Simulation summary

formula	symmetry	functional	formation energy [eV/atom]
triclinic Cu4Al4Te3SeS4	P1	DFT-r2SCAN	-0.70